Simulation summary

## Sb3As5Te6 in Pm
r2SCAN results
cell volume per atom: 29.4 Å³/atom

## Zr3Hf2TiGeSi2 in Amm2
PBEsol results
cell volume per atom: 18.5 Å³/atom